Cu5 Pt7 (space group Pmm2), neutral Pt monovacancy (site 5 of 5), 36-atom cell, Cu-rich
functional: PET-OMat-S (machine-learned potential)
formation energy: 1.2 eV

Cd1 Pd1 (space group P4/mmm), neutral Cd monovacancy, 32-atom cell, Pd-rich
functional: DFT-HSE06
remark: doubtful: it includes the strain energy of another functional's geometry
formation energy: 0.7 eV